First-principles data

| Crystal | Space group | System | Theory | Remark | Result |
|---|---|---|---|---|---|
| CdZnO2 | R3m | P substituting for O (next to 1 Cd and 3 Zn), 25% P | PBE+D3(BJ) | doubtful | net spin moment of the cell 0.182 μB; largest spin moment on one atom 0.145 μB |
| GeSb₂Se₂Te₂ | R3m | two-dimensional (2D) nanosheet, 2 layers | rev-vdW-DF2 | doubtful | work function 5.91 eV |